First-principles data

ordered AlP0.4As0.6 [R3m, no. 160], (11-20) face, slab thickness = 4.0 Å by r²SCAN => calculated direct gap E_g,dir 2.516 eV